r2SCAN+rVV10 gives inverse perovskite La3InN a magnetic moment of 0.0 μB per atom.

DFT-r2SCAN predicts that CsCu3O2 [P-3m1, #164] has a magnetic moment of 0.0 μB per atom.

DFT-HSE06 predicts that MgSnN2 (magnesium tin nitride) [I41/amd, #141] has a magnetic moment of 0.0 μB per atom.

r2SCAN+rVV10 predicts that Co2PdNb4Te12 [C2/m, #12] has a magnetic moment of 0.0 μB per atom.